First-principles data

crystal & symmetry & case & functional & remark & result & experimental value \\
\hline
CaNi$_2$Pd$_2$Ga$_6$ intermetallic & Amm2, #38 & - & OFR2 & - & average volume per atom 15.5 A^3/atom & - \\
BaPd$_2$Al intermetallic & R$\bar{3}$m, #166 & Zn$_\text{Al}$, 1 of 8 replaced & DFT (LDA) & - & D(E) averaged from about 0.4 eV below to about 0.4 eV above E$_F$ 0.437 states/eV per atom & - \\
BiSb$_5$Se$_6$Te$_3$ & Cm, #8 & - & MACE-MPA-0+D3(BJ) (machine-learned potential) & - & bulk modulus K 38 GPa & - \\
ZrTiTa$_2$Sn$_2$Te$_{12}$ & P1, #1 & - & rVV10 & - & ρ$_{calc}$ 6.716 g cm⁻³; mean nearest-neighbor separation 2.841 Å; a 7.621 Å; b 7.633 Å; c-axis length 11.12 Å; avg. distance from Zr to its 6 NNs 2.918 Å & - \\
Pd$_5$Au$_2$Cu intermetallic & Pbam, #55 & Pd$_\text{Cu}$[0], supercell of 32 atoms & hybrid DFT (HSE06) & - & D(E) averaged from about 0.4 eV below to about 0.4 eV above E$_F$ 0.622 states/eV per atom & - \\
strontium zinc tungstate (Sr$_2$ZnWO$_6$) & I4/m, #87 & (100) surface plane, 8.3 Å thick film & DFT (r2SCAN) & - & E$_{vac}$ − E$_{VBM}$ 5.65 eV & - \\
Ti6MoCo5 & Immm & (001) surface, 12.6 Å film & DFT-PBEsol & - & surface formation energy 2.17 J/m² & - \\
Hg$_2$SiS$_4$ & I$\bar{4}$, #82 & V$_\text{Si}$[0], supercell of 35 atoms & hybrid DFT (HSE06) & - & calculated maximum bandgap in the neighbourhood of the Fermi energy 2.014 eV; calculated E$_{LUMO}$ − E$_{HOMO}$ 2.014 eV & - \\
Ag19PdCu12 & R3m & - & DFT (r2SCAN) & - & D(E) averaged from about 0.4 eV below to about 0.4 eV above E$_F$ 0.266 states/eV per atom & - \\
BaInP & Pnma & Se substituting for P, 1 in 8 & DFT (LDA) & - & D(E) averaged from about 0.4 eV below to about 0.4 eV above E$_F$ 0.282 states/eV per atom & - \\
Rh$_3$Ag$_4$ intermetallic & I4/mmm, #139 & - & MACE-MPA-0 (machine-learned potential) & - & average volume per atom 16.3 A^3/atom & - \\
vanadium cadmium chloride V$_2$CdCl$_6$ & C2/m, #12 & Cr$_\text{V}$, 1 of 6 replaced & r²SCAN+rVV10 & not the ground state & energy of substitution 1.06 eV & - \\
barium titanate (BaTiO$_3$) & C2/m, #12 & (001) surface plane, 12.1 Å thick film & GAM & - & E$_{vac}$ − E$_{VBM}$ 5.89 eV & - \\
lanthanum rhodium selenide La$_3$RhSe$_2$ & - & thin (001)-oriented layer, slab thickness of about 9 Å, indexed in the ordered cell, Se atoms nearest the surface replaced with Te & DFT (LDA) & - & calculated VBM–CBM gap 0.00 eV & - \\
niobium (Nb) & Fd$\bar{3}$m, #227 & (111) surface plane, 15.4 Å thick film & HSEsol & - & calculated VBM–CBM gap 0.00 eV & bulk Nb (phase not stated): band gap = 0 eV (a metal, no gap) \\
cesium thallium manganese chloride Cs$_2$TlMnCl$_6$ & Fm$\bar{3}$m, #225 & (110) surface plane, 14.9 Å thick film & hybrid DFT (HSE06) & - & D(E) averaged from about 0.2 eV below to about 0.2 eV above E$_F$ 0.096 states/eV per atom; degree of spin polarisation around E$_F$ 100 %; largest single-site spin moment (m$_{max}$) 4.370 μB & - \\